Calculated properties

We ran r2SCAN meta-GGA on In2Au (space group Fmm2) and found that its formation energy is -0.18 eV per atom. Measurements on In2Au (Fm-3m) find a formation enthalpy of -18 kcal/mol, or -0.26 eV/atom (298.15 K).